Computed values

At the r²SCAN level, CuRh₂Se₄ in Fd3̄m (at 15 GPa) shows a computed electronic band gap of 0.0 eV. When CuRh2Se4 (spinel, Fd-3m) at ambient pressure is measured, the band gap is 0 eV (a metal, no gap). According to PET-OMat-S (machine-learned potential), Al₇P₄As₃ in R3m (remark: without LO-TO splitting) has a highest phonon wavenumber at q = 0 (without LO–TO splitting) of 452 cm-1. According to GGA-PBE, Ge₃Si in P3m1 (+2.4% uniaxial strain along [1-100]) has a V/N of 23 Å3/atom. According to GGA-PBE, wurtzite CdTe in P63mc has an elastic stiffness constant C33 of 65.51 GPa, an elastic stiffness constant C44 of 9.55 GPa, a Poisson's ratio (Voigt–Reuss–Hill average) of 0.363, an aggregate compressional wave velocity V_P of 3.145 km s⁻¹, a S-wave velocity of the polycrystalline material of 1.459 km s⁻¹ and a Debye temperature from elastic wave velocities of 147.6 K. As measured, CdTe (F-43m) has a Poisson's ratio of 0.4. As measured, CdTe (phase not stated) has a Debye temperature of 158 K (low-temperature limit). As measured, CdTe (zincblende, F-43m) has a longitudinal speed of sound of 3.35 km/s and a transverse speed of sound of 1.7 km/s (300 K). At the GGA-PBEsol level, defect stannite ZnIn₂Se₄ shows a structural energy difference relative to the Aem2 form of -8.460 meV per atom. At the WC level, rocksalt AgF in Fm3̄m (+1.5% biaxial strain in the (001) plane) shows a mean Fermi velocity ⟨v_F⟩ of 2.152 10⁵ m/s. At the PBE+D3(BJ) level, LiBeBi in P4/nmm shows a formation energy from the elements of -0.1 eV per atom. According to GGA-PBEsol, HfZr₂GeO₈ in Pm has a computed electronic band gap of 3.9 eV. According to r2SCAN+D3(BJ), PNbS4 in Cm has a ρ_calc of 3.773 g/cm^3, a mean distance to the closest neighbouring atom of 2.290 angstrom, a lattice parameter a of 12.82 angstrom, a unit-cell edge length b of 3.218 angstrom, a cell parameter along the c axis of 5.438 angstrom and a lattice parameter β (conventional cell) of 98.47 deg. At the GGA-PBEsol level, Fe₄N in Pm3̄m (+1% uniaxial strain along [001], other dimensions held) (remark: doubtful) shows a near-Fermi-level density of states (DOS, window half-width ≈ 0.2 eV) of 1.268 states/eV per atom. At the DFT-LDA level, ScSb3SeTe5 in Cm (remark: doubtful) shows an electron effective mass of 0.29 m_0. At the GGA-PBEsol level, Ge₃HfO₈ in P2/m shows an electron effective mass of 0.27 m_0. According to DFT-LDA, Ca2CuSbO4 in P4/mmm (at 10 GPa) has a computed electronic band gap of 0.0 eV. According to DFT-LDA, ice XI (H₂O) (remark: doubtful: it includes the strain energy of another functional's geometry) has a structural energy difference relative to the I41/amd form of -40.93 meV per atom. At the MACE-MPA-0 (machine-learned potential) level, Ba2BiTaO6 in Pmm2 (remark: doubtful: it includes the strain energy of another functional's geometry) shows a formation energy from the elements of -2.6 eV per atom. According to GGA-PBE, Ga5P2As2Sb in I-4m2 has a V/N of 24 Å3/atom. At the optB88-vdW level, NbPtS4 in C2/m (at 1 GPa) shows a near-Fermi-level density of states (DOS, window half-width ≈ 0.2 eV) of 0.626 states/eV per atom. According to MS2, Ge₂Si₅C₅ in Cm (remark: doubtful: it includes the strain energy of another functional's geometry) has a formation energy from the elements of 0.6 eV per atom. At the HSE level, a free-standing 2D crystal of Hf₂SnS₃Se₃ (remark: doubtful) shows an ionization potential of 6.7 eV. At the r²SCAN level, HgZn₃S₄ in Pm (+3% biaxial strain in the (010) plane) shows a softest optical mode frequency at q = 0 (negative if unstable) of 33.21 cm-1. At the r²SCAN level, EuHfO₂Cl₂ in P4mm (remark: doubtful: it includes the strain energy of another functional's geometry) shows a formation energy from the elements of -3.0 eV per atom. At the PW91 level, Si₅Sn in R32 shows a formation energy from the elements of 0.5 eV per atom. According to rigid-ion Morse (force field), Li₈ZrO₆ in R3̄ has a V/N of 9 Å3/atom. According to GGA-PBEsol, CdZn₅S₃Se₃ in Cm (-0.5% biaxial strain in the (001) plane) has a V/N of 22 Å3/atom.